First-principles data

Experiment gives Sb2S3 (Pnma) a formation enthalpy of -36 kcal/mol (298 K). When antimony sulfide [Pnma, No. 62] is calculated with r²SCAN (remark: doubtful: it includes the strain energy of another functional's geometry), the E_f is -0.29 eV/atom. We ran PBE+D3 on magnesium germanium nitride [R-3m, No. 166] (remark: doubtful: it includes the strain energy of another functional's geometry) and found that its E_f is -0.43 eV/atom. When Ge2N2O [Cc, No. 9] is calculated with SevenNet-0 (machine-learned potential), the E_f is -0.56 eV/atom. When IrNiGe2 [P21/m] is calculated with GGA-PBE (remark: doubtful: it includes the strain energy of another functional's geometry), the E_f is -0.32 eV/atom.